Calculated properties

HISS run on hexagonal lanthanum(III) oxide, Fe_La, total magnetic moment 6 μB for q = +3 and 7 μB for q = +2, metastable configuration at q = +3 (remark: the same atoms are lower as another defect; may be a broken-symmetry spin state; the host also self-traps holes; such values missed their lab check) finished: vertical optical transition energy for hole ionization at q = +3 = 2.20 eV
transition-state theory with Eckart tunneling on PBE0-D3(BJ)//ωB97X-D3(BJ) run on gas-phase oxidative addition of CH4 to the iridium complex Ir(hfac)(CO)2, yielding IrH(hfac)(CH3)(CO)2, hfac: hexafluoroacetylacetonate (remark: the same calculation in ωB97M-V missed its lab check on rates; may be far slower at low pressure) finished: log₁₀ of the second-order rate constant (cm³ molecule⁻¹ s⁻¹) in the infinite-pressure limit at 100 °C = -32.8, log₁₀ of the second-order rate constant (cm³ molecule⁻¹ s⁻¹) in the infinite-pressure limit at 200 °C = -28.5, log₁₀ of the second-order rate constant (cm³ molecule⁻¹ s⁻¹) in the infinite-pressure limit at 300 °C = -25.6, log₁₀ of the second-order rate constant (cm³ molecule⁻¹ s⁻¹) in the infinite-pressure limit at 400 °C = -23.5
r2SCAN meta-GGA run on amorphous Ga-Zn-O with Ga:Zn = 1:1, O atom (bonded to 3 Ga; 2.90 Å from the defect) at an O vacancy (charge +2; the missing O was bonded to 1 Ga and 2 Zn; nearest metals Zn at 2.5 Å, Zn at 2.5 Å, Ga at 2.8 Å, Ga at 3.1 Å and Ga at 3.4 Å) (remark: not checked against measurements; a learned potential made the glass; includes a lasting rearrangement of the glass; without the cell's charged background, about 0.2 eV higher per unit of positive charge; with the core hole its sign may differ) finished: initial-state contribution to the O 1s binding energy shift from the average over O atoms in the defect-free film = 0.60 eV, ΔE_B(O 1s, initial state) with respect to the same site in the defect-free cell = -0.18 eV
RPBE//rev-vdW-DF2 run on surface reaction CH3OH_ads → CH3_ads + OH_ads on Ru(10-15) with an O precoverage of 8.9 × 10¹⁴ atoms/cm², 1.35 nm² of surface per periodic cell (remark: not checked against measurements; the layer rearranges into a higher form than its reference, and a lower one may exist; the search may have missed a lower arrangement of the layer) finished: reaction energy at infinite separation of the adsorbed species = 0.27 eV
RPBE//r2SCAN+rVV10 run on SiO2(101) surface (α-cristobalite) bearing 4.9 OH/nm² as single silanols, reaction O-SiH2I* + OH → O-SiH2(OH)* + I (ligand's substitution by a radical; following O-H* + SiH2I2 → O-SiH2I* + HI; the grafted Si is bonded to one O of the surface), cell cross-section 1.63 nm² parallel to the surface (remark: not checked against measurements; the products apart lie too high, without the free I atom's spin-orbit coupling) finished: net reaction energy including product desorption, from separated reactants to separated products = -2.11 eV, E_des (product) = -0.18 eV
HSE06 on r2SCAN geometries run on indium(III) phosphide [F-43m], selenium on the phosphorus sublattice at the In-core 90° Shockley partial dislocation, Burgers vector 1/6⟨112⟩, line along ⟨110⟩, glide plane (111), core structure: glide set, with the double-period reconstruction, one defect per 16.7 Å of line (remark: the same calculation in r2SCAN missed its lab check in Si; includes the potential of a charged line, which depends on the cell) finished: E_b to the dislocation (E_b > 0 attractive), E_F − E_VBM = 0.82 eV = 0.53 eV, E_b to the dislocation (E_b > 0 attractive), E_F − E_VBM = 1.35 eV = 0.53 eV
RPBE run on W at the Cu(111)/TiN(111) coincidence interface with N-terminated TiN, one solute atom per 0.66 nm², with TiN strained -2.4% and -2.4% to fit a 4:3 surface-cell match at 30° rotation (remark: not checked against measurements; an idealized interface, with no sites tried inside the TiN; the two sides sheared, so it depends on the coverage) finished: segregation energy at the most stable site, relative to a substitutional site in bulk Cu (negative = favorable segregation) = -1.97 eV
harmonic transition-state theory on optB88-vdW//rev-vdW-DF2 run on reaction CoCp(CO)2* → CoCp(CO)* + CO* on Si-terminated CoSi2(111) precovered with 16.1 Si per nm², 1.49 nm² of surface per periodic cell (remark: the same calculation in rev-vdW-DF2 missed its lab check on clean surfaces' barriers; may be too fast, as any rise to the separated fragments isn't counted) finished: log10(k_f/s⁻¹) at 200 °C = 4.9, log10(k_f/s⁻¹) at 300 °C = 6.5, log10(k_f/s⁻¹) at 400 °C = 7.5, log10 γ at 300 °C, γ = reaction probability per gas-surface collision = -3.6
r2SCAN meta-GGA run on amorphous In-Ga oxide (In:Ga = 1:5), O atom (bonded to 1 In and 2 Ga at 1.91 to 2.06 Å), defect-free, quenched sample 5 (remark: such values missed their lab check; a learned potential made the glass) finished: C_Q(¹⁷O) = 4.94 MHz, asymmetry parameter η of the electric field gradient tensor = 0.21
DD-PBE0 on HSE06 geometries run on 2H-aluminum nitride, nearest-neighbor Mg_Al–Sc_Al pair, charge 0, spin 1/2, about Cs symmetry, nucleus: Al with 4 N at 1.89 to 1.90 Å, 2.86 Å from the atom with the most spin (remark: the isotropic part lacks core polarization) finished: ²⁷Al Fermi contact coupling A_iso = 8.18 MHz, ²⁷Al dipolar hyperfine coupling b (A_∥ = a_iso + 2b) = 0.42 MHz
HSE06 hybrid DFT run on monoclinic zirconium oxide, Sn_Zr, charge -1, spin 1/2, about C1 symmetry, nucleus: O with 2 Zr at 2.01 to 2.12 Å and 1 Sn at 2.07 Å, 2.07 Å from the atom with the most spin (remark: this charge is never the stable one) finished: isotropic ¹⁷O hyperfine constant A_iso = -63.7 MHz, ¹⁷O dipolar hyperfine coupling T (A∥ = a_iso + 2T) = -9.29 MHz, e²qQ/h for ¹⁷O = -2.12 MHz, η_Q = 0.43, Voronoi spin population of the atom = 0.061 electrons, atomic s spin population ρ_s (PAW sphere) = 0.007 electrons
r2SCAN meta-GGA run on cadmium selenide [F-43m] finished: Cd Bader charge in its CdSe_4 coordination unit = 0.80 e, Se Bader charge in its SeCd_4 coordination unit = -0.80 e
PBE0-D3(BJ)/SMD//B3LYP-D4 run on aqueous In-P scission with OH⁻ as the etching species (In(OH)2(H2O)-PH2 cluster for InP), 4 more waters included explicitly, 1 mol dm⁻³ etchant, proceeds by hydrolysis (remark: this method missed its lab check; the metal has fewer neighbors than in many solids, so may react far more easily than its film; the metal may hold too few waters; ωB97M-V's barriers on metals are below measured ones) finished: free energy of activation ΔG_act (25 °C, max. rise from reactants or any prior minimum) = 108.1 kJ mol⁻¹, common logarithm of the transition-state theory (TST) rate per bond per second in 1 molar etchant at 25 °C = -6.1
HSE06 hybrid DFT run on zinc-blende SiGe [F-43m], Ir on Si's site, an ordered alloy, charge 0, spin 1/2, about C3v symmetry, nucleus: Si with 4 Ge at 2.40 Å, 7.93 Å from the atom with the most spin, mean of 3 alike finished: Voronoi spin population of the atom = 0.008 electrons, atomic s spin population ρ_s (PAW sphere) = 0.001 electrons, local p-channel spin population (PAW-sphere projection) = 0.003 electrons
transition-state theory on RPBE//r2SCAN+rVV10 run on Ge(110), with one H on each top Ge atom, etch step (*Ge)(*GeH)2Ge• + SF4(g) → (*Ge)(*GeH)2GeF + SF3(g) (the dangling bond taking F from SF4), 1.36 nm² cell (remark: r2SCAN+rVV10 missed its lab check on barriers; semilocal DFT tends to lower or remove radicals' barriers) finished: log₁₀ of the barrier-crossing rate (s⁻¹ per free site) from the gas phase at 25 °C and 1 Torr = -10.6, log₁₀ of the barrier-crossing rate (s⁻¹ per free site) from the gas phase at 250 °C and 1 Torr = -5.3, log₁₀ of the barrier-crossing rate (s⁻¹ per free site) from the gas phase at 600 °C and 1 Torr = -2.2
ωB97M-V/SMD//B3LYP-D4 run on the first intermediate in the aqueous cleavage of the In-As bond of In(OH)2(H2O)-AsH2 (a cluster model of InAs) by HF, 1 further explicit water, etchant at 1 mol/L, a path on which the metal first binds the new group; at this point: with the bond whole and a new group other than water on the metal finished: WBI of the In–As bond to the leaving group = 0.99, IAO-derived charge of the indium center = 1.35 e, net atomic charge of the leaving As from IAO population analysis = -0.11 e, In–F Wiberg index for the newly created bond = 0.39
HSE06 hybrid DFT run on theta-aluminium oxide, nearest-neighbor Ga_Al–V_Al pair, charge -2, spin 1/2, on the Al site with 4 O at a mean 1.77 Å and the Al site with 4 O at a mean 1.77 Å, about C1 symmetry, nucleus: Al with 6 O at 1.85 to 2.02 Å, 1.9 Å from the atom with the most spin (remark: the isotropic part lacks core polarization) finished: smallest-magnitude principal value of the ²⁷Al hyperfine tensor = -21.4 MHz, principal ²⁷Al hyperfine coupling of second-largest magnitude = -24.8 MHz, principal ²⁷Al hyperfine coupling of largest magnitude = -25.0 MHz
r2SCAN ΔSCF on r2SCAN+rVV10 geometries run on bare Ti(0001) surface, C atom (in C5H7O; bonded to 3 H and C; one of 2 alike) of reacted acetylacetone (enol) (split into C5H7O (on Ti), O (on Ti) and H (on Ti)), adsorption density 0.84 nm⁻² (remark: not checked against measurements; other products may be lower) finished: core-level C 1s binding-energy shift (relative to C bonded to 3 H and C in gaseous Hacac, a mean over 2 such atoms, after adding the adsorbate-free surface's work function) = -1.67 eV, initial-state part of the C 1s shift (relative to C bonded to 3 H and C in gaseous Hacac, a mean over 2 such atoms, after adding the adsorbate-free surface's work function) = 0.99 eV, final-state (screening) part of the C 1s shift (relative to C bonded to 3 H and C in gaseous Hacac, a mean over 2 such atoms, after adding the adsorbate-free surface's work function) = -2.66 eV
RPBE ΔSCF on r2SCAN+rVV10 geometries run on bare RuAl(110), C atom (bonded to H, 2 C and Ru; C-C 1.44 to 1.46 Å, C-Ru 2.12 Å; one of 2 alike) of intact adsorbed Ru(EtCp)2, coverage 1.00 per nm² (remark: not checked against measurements; partly dissociated, with a bond stretched by over 18%; at best metastable, as a reacted form is lower) finished: core-level C 1s binding-energy shift (relative to C bonded to H, 2 C and Ru in gaseous Ru(EtCp)2, a mean over 2 such atoms, after adding the adsorbate-free surface's work function) = -1.02 eV
rev-vdW-DF2 run on hydroxylated monoclinic HfO2(-111), with 2.3 terminal OH and 2.3 bridging OH per nm², band of the antisymmetric Mo-F stretch of F bonded to Mo (one mode per cell) at the reacting site after the step O-H* + MoF6 → O-MoF5* + HF, 1.3 nm² cell (remark: other bonds also changed, which the equation doesn't show; the product may have lower forms) finished: mean internuclear distance r of the bonds taking part in the stretch = 1.855 Å
r2SCAN+rVV10 run on wurtzite-structure AlN with 33.3% of its cation sites occupied by Y, ε = -3% (biaxial), (0001) film, Al32Y16N48 SQS supercell, collective wurtzite-to-wurtzite inversion via the layered-hexagonal geometry finished: V‡ per cation site = 25.71 Å^3, c/a at the transition state = 1.737, calculated band gap (at the transition state) = 1.9 eV
r2SCAN+rVV10 run on a single Ag adatom on bare TiC(100) finished: nearest-neighbor C distance at the lowest-energy site = 2.09 Å, vertical distance above the outermost atom of the clean surface, at the minimum-energy site = 2.11 Å, Bader partial charge at the energetically preferred site = 0.18 e, adatom spin moment magnitude (Hirshfeld) at the preferred adsorption site = 0.00 μB
r2SCAN meta-GGA run on amorphous Ga-Zn-O with Ga:Zn = 2:1, O atom (bonded to 2 Ga and 1 Zn at 1.81 to 1.95 Å), non-defective cell, melt-quench realization 6 (remark: such values missed their lab check; a learned potential made the glass) finished: C_Q(¹⁷O) = 5.46 MHz, asymmetry parameter η of the electric field gradient tensor = 0.26
r2SCAN+rVV10//rev-vdW-DF2 run on H loss from adsorbed CCHCHCHC to give CCHCHCC* and H* on Al/Co-terminated CoAl(110) with 13.2 atoms/nm² of predeposited Al, 0.91 nm² of surface per periodic cell (remark: not checked against measurements; the surface itself rearranges; the slab's lower magnetic state isn't used) finished: reaction energy at infinite separation of the adsorbed species = 0.25 eV